First-principles data

We ran PBEsol on OsSrRb$_2$O$_6$ (No. 225) and found that its electron effective mass m* is 0.79 m0.
We ran r2SCAN on ordered In$_{0.8}$Al$_{0.2}$P (No. 119) and found that its formation energy is -0.44 eV per atom.
When Ga2Al3P3Sb2 (Imm2) is calculated with r2SCAN (remark: without LO-TO splitting), the top zone-centre optical mode is 423 1/cm.
When BaTiN2 (I-42d, #122) (under 20 GPa) is calculated with r2SCAN, the computed energy band gap is 2.19 eV.
We ran PBEsol on Sr2ZnO2Br2 (C2/m) and found that its cell volume per atom is 21.3 Å³ per atom.
We ran r2SCAN on zinc-blende BeS (F-43m) (-1% biaxial strain in the (111) plane) and found that its a is 4.847 angstrom, its mass density is 2.397 g/cm^3, its average distance from each atom to its closest neighbor is 2.095 angstrom, its shortest bond length from Be to its first coordination sphere is 2.095 angstrom, its maximum first-shell bond length around beryllium is 2.110 angstrom and its strain perpendicular to the (111) plane is 0.378 %. In experiments on unstrained BeS (cubic, F-43m), the density is 2.36 g/cm³ (298 K). In experiments on unstrained BeS (zinc blende, F-43m), a = 4.862 Å.
When SrPd2As2 (I4/mmm) is calculated with SCAN, the formation energy is -0.87 eV per atom.
We ran GW (G0W0 from HSE06) on wurtzite boron phosphide (+3% strain along [11$\bar{2}$0], no Poisson relaxation) and found that its computed energy band gap is 1.62 eV. Measurements on unstrained BP (adamantine, F-43m) find a band gap of 2.0 eV (300 K).
When InNi$_2$PdSb (No. 156) (P = 2.5 GPa) is calculated with PBEsol, the softest optical mode frequency at q = 0 (negative if unstable) is 91.27 1/cm.
We ran LDA on silver indium telluride (AgInTe$_2$) (No. 156) and found that its density of states N(E) averaged over approximately E$_F$ ± 0.2 eV is 0.193 states/eV per atom.
When Cd$_2$SiTe$_4$ (No. 121) is calculated with PBEsol, the elastic tensor component C$_{33}$ is 32.06 GPa, the elastic tensor component C$_{44}$ is 18.95 GPa, the Poisson's ratio (Hill) is 0.295, the v$_L$ (polycrystal) is 2.765 km/s, the transverse wave speed c$_T$ in a polycrystalline solid is 1.490 km/s and the θ$_D$ from the mean sound velocity is 154.0 K.
When Cs$_2$N$_3$I (No. 127) is calculated with HSE06 (remark: doubtful), the orientationally averaged effective hole mass (harmonic average) is 1.560 m0.
When C40 tantalum digermanide is calculated with HSE06, the density of states N(E) averaged over approximately E$_F$ ± 0.2 eV is 0.308 states/eV per atom.
When CdCo2P2 (I4/mmm) (+1.5% biaxial strain in the (100) plane) is calculated with r2SCAN+SOC, the cell volume per atom is 13.4 Å³ per atom.
When GaIn$_4$PAs$_4$ (No. 44) (under uniaxial strain of -2.4% in the [010] direction) is calculated with r2SCAN+SOC, the ΔE vs. the undeformed cell is 4.389 meV atom⁻¹ and the axial stress under uniaxial loading (tensile positive) is -2.212 GPa.
We ran r2SCAN on TaY$_3$Se$_7$ (No. 63) and found that its cell volume per atom is 26.6 Å³ per atom.